Computed values

a-La₂O₃/a-SiO₂ interface with a nearby oxygen vacancy, 3.1 Å from interface 1 on the amorphous La₂O₃ side by r2SCAN meta-GGA (remark: one site in one model; the glass itself may hold the carrier; the same calculation in HSE06 missed its lab check) => E(+1/0) − E_V, with E_V of amorphous La₂O₃ 3.36 eV, E(0/-1) − E_V, with E_V of amorphous La₂O₃ 3.62 eV